## Ba4CaU3O12 (space group C2/m)
r2SCAN+U results
net spin magnetic moment including spin–orbit interaction: 3.76 μB per formula unit